## bare Ir(111), surface Ir atom (bonded to 9 Ir, and to N of the adsorbate; 0.1 Å above the adsorbate-free surface's top heavy atom; one of 3 alike) beside intact adsorbed NH, coverage 0.98 per nm²
r2SCAN+rVV10 results
smallest bonded Ir–Ir distance: 2.67 Å
longest Ir-Ir bond distance: 2.79 Å
interatomic distance of the Ir-N bond (substrate to adsorbate): 2.00 Å